## Pd3Bi2Sb2 (C2/m)
r2SCAN results
imaginary part of the interband dielectric function at 3 eV: 11
imaginary part of the interband dielectric function at 5 eV: 6.4

## MgNiGa (Imma)
r2SCAN results
imaginary part of the interband dielectric function at 3 eV: 15
imaginary part of the interband dielectric function at 5 eV: 7.5

## TiTaGaC (P6_3mc)
r2SCAN results
imaginary part of the interband dielectric function at 3 eV: 17
imaginary part of the interband dielectric function at 5 eV: 15

## TiVC (I-42d)
r2SCAN results
imaginary part of the interband dielectric function at 0.5 eV: 52
imaginary part of the interband dielectric function at 0.75 eV: 35
imaginary part of the interband dielectric function at 1 eV: 30
imaginary part of the interband dielectric function at 1.25 eV: 27
imaginary part of the interband dielectric function at 1.5 eV: 25
imaginary part of the interband dielectric function at 2 eV: 20

## ordered Zr0.8Ti0.2N (I4/m)
r2SCAN results
imaginary part of the interband dielectric function at 3 eV: 1.4
imaginary part of the interband dielectric function at 5 eV: 5.1

## W3RhB3 (Cmcm)
r2SCAN results
imaginary part of the interband dielectric function at 0.5 eV: 80
imaginary part of the interband dielectric function at 0.75 eV: 54
imaginary part of the interband dielectric function at 1 eV: 49
imaginary part of the interband dielectric function at 1.25 eV: 42
imaginary part of the interband dielectric function at 1.5 eV: 35
imaginary part of the interband dielectric function at 2 eV: 29

## SrRuZn2Ga (P4/mmm)
r2SCAN results
imaginary part of the interband dielectric function at 0.5 eV: 9.3
imaginary part of the interband dielectric function at 0.75 eV: 7.8
imaginary part of the interband dielectric function at 1 eV: 4.0
imaginary part of the interband dielectric function at 1.25 eV: 3.1
imaginary part of the interband dielectric function at 1.5 eV: 3.1
imaginary part of the interband dielectric function at 2 eV: 5.3

## ScNi2P2 (P4/nmm)
r2SCAN results
imaginary part of the interband dielectric function at 3 eV: 13
imaginary part of the interband dielectric function at 5 eV: 7.3

## LaScAu4Zn2 (R-3m)
r2SCAN results
imaginary part of the interband dielectric function at 0.5 eV: 108
imaginary part of the interband dielectric function at 0.75 eV: 52
imaginary part of the interband dielectric function at 1 eV: 31
imaginary part of the interband dielectric function at 1.25 eV: 28
imaginary part of the interband dielectric function at 1.5 eV: 19
imaginary part of the interband dielectric function at 2 eV: 11

## BaMnGa3 (Pm-3m)
r2SCAN results
imaginary part of the interband dielectric function at 3 eV: 21
imaginary part of the interband dielectric function at 5 eV: 6.1

## NbV2Co9 (P4/mmm)
r2SCAN results
imaginary part of the interband dielectric function at 0.5 eV: 43
imaginary part of the interband dielectric function at 0.75 eV: 39
imaginary part of the interband dielectric function at 1 eV: 39
imaginary part of the interband dielectric function at 1.25 eV: 47
imaginary part of the interband dielectric function at 1.5 eV: 55
imaginary part of the interband dielectric function at 2 eV: 49

## Ca2Pt2Cu (C2/c)
r2SCAN results
imaginary part of the interband dielectric function at 3 eV: 10
imaginary part of the interband dielectric function at 5 eV: 7.6

## ordered Ta0.5Nb0.5Sb2 (Cm)
r2SCAN results
imaginary part of the interband dielectric function at 0.5 eV: 23
imaginary part of the interband dielectric function at 0.75 eV: 20
imaginary part of the interband dielectric function at 1 eV: 16
imaginary part of the interband dielectric function at 1.25 eV: 15
imaginary part of the interband dielectric function at 1.5 eV: 15
imaginary part of the interband dielectric function at 2 eV: 20

## Ba3Bi2Sb4 (C2/m)
r²SCAN+rVV10 results
imaginary part of the interband dielectric function at 3 eV: 10
imaginary part of the interband dielectric function at 5 eV: 7.0

## Sc6Sb2As3Te (C2/m)
r2SCAN results
imaginary part of the interband dielectric function at 0.5 eV: 2.2
imaginary part of the interband dielectric function at 0.75 eV: 5.3
imaginary part of the interband dielectric function at 1 eV: 9.3
imaginary part of the interband dielectric function at 1.25 eV: 11
imaginary part of the interband dielectric function at 1.5 eV: 12
imaginary part of the interband dielectric function at 2 eV: 12

## Ti2TaNb8 (C2/m)
r2SCAN results
imaginary part of the interband dielectric function at 3 eV: 18
imaginary part of the interband dielectric function at 5 eV: 17

## Y6BiSb3Se2 (C2/m)
r²SCAN+rVV10 results
imaginary part of the interband dielectric function at 0.5 eV: 4.2
imaginary part of the interband dielectric function at 0.75 eV: 1.6
imaginary part of the interband dielectric function at 1 eV: 2.2
imaginary part of the interband dielectric function at 1.25 eV: 3.9
imaginary part of the interband dielectric function at 1.5 eV: 5.1
imaginary part of the interband dielectric function at 2 eV: 6.8

## Ba3Pd2Sb4 (C2/m)
r²SCAN+rVV10 results
imaginary part of the interband dielectric function at 3 eV: 10
imaginary part of the interband dielectric function at 5 eV: 6.6

## TlPdTeO6 (P-31c)
r2SCAN results
imaginary part of the interband dielectric function at 3 eV: 3.5
imaginary part of the interband dielectric function at 5 eV: 4.9

## Hf2ZrNi9 (P4/mmm)
r2SCAN results
imaginary part of the interband dielectric function at 3 eV: 27
imaginary part of the interband dielectric function at 5 eV: 7.3

## SrAu2Zn (R-3m)
r2SCAN results
imaginary part of the interband dielectric function at 0.5 eV: 34
imaginary part of the interband dielectric function at 0.75 eV: 40
imaginary part of the interband dielectric function at 1 eV: 23
imaginary part of the interband dielectric function at 1.25 eV: 16
imaginary part of the interband dielectric function at 1.5 eV: 13
imaginary part of the interband dielectric function at 2 eV: 8.9

## Sr2Cu3ZnGe4 (P-4m2)
r2SCAN results
imaginary part of the interband dielectric function at 3 eV: 12
imaginary part of the interband dielectric function at 5 eV: 7.8

## Sr4PtAu (P4/mmm)
r2SCAN results
imaginary part of the interband dielectric function at 3 eV: 2.3
imaginary part of the interband dielectric function at 5 eV: 5.0

## La3AgIn2 (P4/mmm)
r2SCAN results
imaginary part of the interband dielectric function at 0.5 eV: 32
imaginary part of the interband dielectric function at 0.75 eV: 40
imaginary part of the interband dielectric function at 1 eV: 41
imaginary part of the interband dielectric function at 1.25 eV: 34
imaginary part of the interband dielectric function at 1.5 eV: 26
imaginary part of the interband dielectric function at 2 eV: 21